First-principles data

1. LaPb2TaO6 (space group C2/m), -3% biaxial strain in the (001) plane: DFT (PBEsol) calculated Eg 1.83 eV
2. Ni3Au2Cd3 (space group #47), biaxially strained by +0.8% in the (001) plane: DFT (PBE) a-axis lattice constant 3.933 Å, lattice parameter b 4.076 Å, lattice parameter c 8.051 Å, density 11.68 g/cc, mean nearest-neighbour distance 2.754 Å, shortest Ni nearest-neighbour distance 2.719 Å